First-principles data

Task: estimate the HSE06 result for interstitial H near the interface of pseudomorphic Si on Si0.75Ge0.25(001) (1.3 Å into Si, measured from interface 1, 2 Si bonds (q = +1), 1 Si bonds (q = -1)) (remark: one site in one model; a metastable level; this method missed its lab check).
Answer: vertical charge transition level above the Si0.75Ge0.25 VBM (charge +1 → 0) 0.75 eV, ionic relaxation energy in charge state 0 after a vertical transition from charge state +1 0.05 eV, vertical charge transition level above the Si0.75Ge0.25 VBM (charge 0 → +1) 0.65 eV, ionic relaxation energy in charge state +1 after a vertical transition from charge state 0 0.05 eV and total mass-weighted displacement, +1/0 0.9 amu^½ Å